Simulation summary

formula & space group & theory & result \\
\hline
cubic BiLa3O & Pm-3m, cubic & r2SCAN+rVV10 & nearest-neighbour bond length d(La–O) 2.52 Å; nearest-neighbour bond length d(La–Bi) 3.57 Å \\
Mg3NiPd12 & P4/mmm & r2SCAN & nearest-neighbour bond length d(Ni–Pd) 2.69 Å; nearest-neighbour Pd–Pd distance 2.69 Å; nearest-neighbour bond length d(Mg–Pd) 2.76 Å \\